{"compound": "Ga6AlPSb6", "space_group": "Imm2", "system": "-3% biaxial strain in the (001) plane", "method": "PBEsol", "remark": "doubtful: the gap is so narrow that the bands may be inverted", "electron band mass [m0]": 0.04}
{"compound": "monoclinic In3 N5 Sc2", "space_group": "C2/m", "system": "+1% uniaxial strain along [001]", "method": "r2SCAN", "electron band mass [m0]": 0.20}